Computed values

rock-salt LaS | AM05 (remark: the same as without the splitting, since it is a metal in AM05) | highest Γ phonon frequency (with NAC) 264 1/cm